4H-SiC (P63mc) with Bi on 6.25% of the Si sites (3.0×10²¹ cm⁻³), periodic array of neutral dopants, site beside 4 C (quasi-cubic), at the undoped r2SCAN lattice, site symmetry 3m, no spin-orbit coupling
functional: r2SCAN
remark: not checked against measurements; another form is close in energy, and other methods may prefer it; its carriers are neither clearly free nor bound
mean energy of the Bi s level in the conduction band (above the valence band edge): 2.98 eV
bottom of the Bi s level in the conduction band (above the valence band edge): 1.75 eV
top of the Bi s level in the conduction band (above the valence band edge): 3.42 eV
filling of the Bi s level in the conduction band: 35 %
share on Bi of the Bi s level in the conduction band: 33 %